DFT results

We ran MACE-MPA-0 (machine-learned potential) on tetragonal Ti-Cu compound Ti₃Cu₄ [I4/mmm] (uniaxial [001] strain of -0.5%) (remark: without LO-TO splitting) and found that its highest phonon wavenumber at q = 0 (without LO–TO splitting) is 286 cm-1.
We ran DD-RSH-CAM on tetragonal SiS₂ [P4₂/nmc] and found that its calculated energy band gap is 3.12 eV.
We ran DFT-PBEsol on orthorhombic LaNi₂AsN [Cmcm] and found that its density of states within about 0.4 eV of the Fermi energy is 0.691 states/eV per atom.
We ran DFT-r2SCAN on trigonal titanium aluminum oxide (Ti₆Al₂O) [P3̄m1] and found that its D_calc is 4.392 g/cm³, its average nearest-neighbour interatomic distance is 2.255 Å, its cell parameter a is 5.777 Å, its unit-cell parameter c is 4.672 Å and its average Al-site bond length (12 nearest neighbors) is 2.872 Å.
When Au2Cu3In [P-6m2] is calculated with DFT-PBEsol, the c-axis resistivity–mean free path product is 10.98 10⁻¹⁶ Ω m².
When tetragonal Zr-Ni-Al compound ZrNi₆Al [P4/mmm] (+3% biaxial strain parallel to (110), zero out-of-plane strain) is calculated with DFT-HSE06, the calculated energy band gap is 0.00 eV.
When Cs3KH4 [Cmmm] is calculated with PET-OMat-S (machine-learned potential), the Voigt–Reuss–Hill shear modulus is 7.43 GPa, the Hill-averaged Young's modulus is 17.50 GPa, the largest normal-mode wavenumber at the simulation cell's Brillouin-zone center is 722.7 cm-1, the ν (Hill average) is 0.178, the polycrystalline longitudinal sound velocity is 2.523 km s⁻¹ and the transverse acoustic velocity v_T in polycrystalline form is 1.579 km s⁻¹.
We ran HSEsol on hexagonal Sc-Pt-Ga compound ScPt₂Ga [P6₃/mmc] (remark: without LO-TO splitting) and found that its highest phonon wavenumber at q = 0 (without LO–TO splitting) is 226 cm-1.
We ran r²SCAN+D3(BJ) on monoclinic SnClBr₃ [Cc] and found that its D_calc is 4.249 g/cm³, its average nearest-neighbour interatomic distance is 2.504 Å, its cell parameter a is 7.515 Å, its cell length b is 14.94 Å, its unit-cell parameter c is 6.540 Å and its conventional unit-cell parameter β is 123.0 deg.
When tetragonal Sr-Sn-Bi compound SrSn₂Bi [P4/mmm] is calculated with DFT-HSE06, the c33 is 59.60 GPa, the c44 is 19.31 GPa, the ν (Hill average) is 0.320, the polycrystalline longitudinal sound velocity is 2.986 km s⁻¹, the transverse acoustic velocity v_T in polycrystalline form is 1.536 km s⁻¹ and the elastic-constant Debye temperature T_D is 165.2 K.
We ran SevenNet-l3i5 (machine-learned potential) on monoclinic La-Ag-Zn compound La₂AgZn₃ [Cm] and found that its Voigt–Reuss–Hill shear modulus is 14.22 GPa, its Hill-averaged Young's modulus is 38.93 GPa, its ν (Hill average) is 0.369, its polycrystalline longitudinal sound velocity is 3.154 km s⁻¹, its transverse acoustic velocity v_T in polycrystalline form is 1.438 km s⁻¹ and its elastic-constant Debye temperature T_D is 168.7 K.
We ran DFT-HSE06 on monoclinic Cu₂CdSnS₂Se₂ [C2] and found that its formation energy from the elements is -0.52 eV atom⁻¹.
We ran PET-OMat-S (machine-learned potential) on cubic Cd₄SeO₃ [P4̄3m] and found that its B_0 is 74 GPa.
When tetragonal Mg-Al-Sn compound Mg₂AlSn [I4/mmm] is calculated with DFT-PBEsol (remark: without LO-TO splitting), the highest phonon wavenumber at q = 0 (without LO–TO splitting) is 240 cm-1.
We ran mBEEF on rhombohedral Mg-La-Ag compound MgLaAg₂ [R3̄m] and found that its density of states within about 0.2 eV of the Fermi energy is 0.764 states/eV per atom and its Fermi velocity averaged over the Fermi surface is 4.755 10⁵ m/s.
We ran DFT-r2SCAN on D022 NbAl₃ (uniaxial [100] strain of -1.5%) and found that its unit-cell parameter c is 8.593 Å, its D_calc is 4.615 g/cm³, its average nearest-neighbour interatomic distance is 2.698 Å, its minimum first-shell distance around Nb is 2.698 Å, its longest Nb–neighbour distance in the first coordination sphere is 2.888 Å and its strain averaged over the two transverse directions is 0.361 %. In the lab, unstrained NbAl3 (DO22, I4/mmm) shows a density of 4.5 g/cm³ (approximate). In the lab, unstrained NbAl3 (D0_22, I4/mmm) shows a = 3.841, c = 8.609 Å.
We ran DFT-PBEsol on YCsO2 [P63/mmc] and found that its volume is 20.2 A^3/atom.
We ran DFT-PBEsol on ε1-Cu₃Ge (under uniaxial strain of -1.5% in the [001] direction, other dimensions fixed) and found that its lowest optical phonon frequency at Γ (imaginary shown as negative) is 111.8 cm-1.
When Zr2Pt3Al [R-3m] is calculated with AM05, the formation energy from the elements is -0.99 eV atom⁻¹.
We ran MEAM (force field) on L12 TiCo₃ (-3.6% equibiaxial strain in (111)) (remark: without LO-TO splitting) and found that its highest phonon wavenumber at q = 0 (without LO–TO splitting) is 323 cm-1.
When Sr3Sc2O6 [I4/mmm] (+1.2% biaxial strain in the (001) plane) is calculated with vdW-DF3-opt1, the calculated energy band gap is 2.65 eV.
We ran PET-OMat-S (machine-learned potential) on Nb4AsP3 [C2] (+0.75% biaxial strain in the (001) plane) and found that its volume is 16.8 A^3/atom.
When PtBiS [P213] is calculated with DFT-r2SCAN, the density of states within about 0.4 eV of the Fermi energy is 0.424 states/eV per atom, the Voigt–Reuss–Hill shear modulus is 36.35 GPa, the Hill-averaged Young's modulus is 97.76 GPa, the c11 is 163.2 GPa, the c12 is 75.93 GPa and the c44 is 32.17 GPa.
When monoclinic Ca-Au-Ga compound Ca₂AuGa₃ [Cm] is calculated with r²SCAN+SOC, the calculated energy band gap is 0.00 eV.
We ran DFT-PBEsol on tetragonal Ca-Mg-Zn-Al compound CaMgZn₂Al [I4̄m2] and found that its density of states within about 0.2 eV of the Fermi energy is 0.495 states/eV per atom, its orientationally averaged unscreened plasma frequency is 6.208 eV, its intraband plasma energy for polarisation parallel to the basal plane is 6.043 eV, its ħω_p,c is 6.526 eV, its directionally averaged resistivity–mean free path product is 10.54 10⁻¹⁶ Ω m² and its basal-plane resistivity scaling figure of merit (ρ_0λ) is 10.48 10⁻¹⁶ Ω m².
When monoclinic AsS₂ [C2/m] is calculated with r²SCAN+D3(BJ) (remark: without LO-TO splitting), the highest phonon wavenumber at q = 0 (without LO–TO splitting) is 484 cm-1.
When zincblende CoN (pressurized to 3 GPa) is calculated with MACE-MPA-0 (machine-learned potential) (remark: without LO-TO splitting), the highest phonon wavenumber at q = 0 (without LO–TO splitting) is 275 cm-1.
When tetragonal Bi-Pd compound Bi₂Pd [I4/mmm] is calculated with MACE-MPA-0 (machine-learned potential) (remark: without LO-TO splitting), the highest phonon wavenumber at q = 0 (without LO–TO splitting) is 93 cm-1.
We ran optB86b-vdW on orthorhombic Mo-Mn-Ir-Ni compound MoMnIrNi [Pmmm] (remark: doubtful) and found that its net magnetic moment μ is 0.41 μB per atom.
When orthorhombic gallium indium aluminum nitride (GaIn₂AlN₄) [Cmmm] (using the ScIn₂AlN₄ cell parameters) is calculated with DFT-r2SCAN, the calculated E_g^dir is 0.831 eV.
We ran DFT-r2SCAN on orthorhombic Ti-Ir-Rh-Pt compound TiIrRhPt [Pmmm] (uniaxial [100] strain of +1.5%) and found that its volume is 14.4 A^3/atom.
When tetragonal Zr-Rh-Cu compound ZrRh₂Cu [P4/mmm] is calculated with DFT-r2SCAN, the lowest optical phonon frequency at Γ (imaginary shown as negative) is 140.5 cm-1.